Computed values

orthorhombic LaRhSi$_{2}$ in No. 63, (010) slab, terminated by a half-occupied layer of La, with Si beneath / r2SCAN meta-GGA / work function: 2.47 eV
BiCoSeO6 in P-31c, (0001) surface, ending in half a plane of Bi over 3 O, from the bulk band edges / r²SCAN+U / ionization energy: 5.19 eV
hexagonal CaRh$_{3}$B$_{2}$ in No. 191, (10$\bar{1}$0) slab, CaRh-terminated, with B beneath / r2SCAN meta-GGA / work function: 4.07 eV
anatase TiO$_{2}$ in No. 141 / r2SCAN meta-GGA / energy above hull: 0.0 meV/atom / cohesive energy: 6.78 eV/atom / density: 3.88 g/cm³; vs experiment: cohesive energy = 6.5625 eV per atom (anatase, 0 K), density = 3.9 g/cm³ (anatase)